Calculations on the Cu-B pair (Cu on Ru's site and interstitial B) in Ru (P63/mmc) (96-site supercell, 1.94 Å apart, sharing 2 host neighbours, B beside 5 Ru) with r²SCAN (remark: not checked against measurements) yield a pair binding energy (positive when binding is favorable) of 0.237 eV.